DFT results

* Ba2Fe2O5 in C2/c: r2SCAN+U me*[010] 26 m_e, electron eff. mass (12° off the (100) normal) 28 m_e, effective mass of electrons at an angle of 12° to the crystallographic c axis 34 m_e
* AgBiO(SeO₄) in #15: r²SCAN me*[010] 0.68 m_e, electron eff. mass (6° off the (100) normal) 0.72 m_e, effective mass of electrons at an angle of 6° to the crystallographic c axis 1.1 m_e